KCNSe (Pbcm), (010) surface, 10.0 Å film / r²SCAN / electron affinity 1.58 eV
PtSSe (P-3m1), 2D slab, 2L / r2SCAN+D3(BJ) / electron affinity 5.06 eV
ScAlN2 (P4/nmm), (001) surface, 8.4 Å film / r2SCAN+rVV10 / electron affinity 2.02 eV
InGaP2 (P3m1), (11-20) surface, 4.0 Å film / HSE06@PBE / electron affinity 3.50 eV
nickel(IV) oxide (P6_3mc), 2D slab, 1-layer / HSEsol / electron affinity 6.80 eV
In4S3Se3(100) (C2), 14.7 Å thin film / HSE / electron affinity 5.20 eV
Sr2CuP2O8(001) (C2/m), 12.6 Å thin film / GGA-PBEsol (remark: not the ground state) / electron affinity 4.91 eV
InAl3BAs5(11-20) (R3m), 5.9 Å thin film / GGA-PBEsol / electron affinity 4.64 eV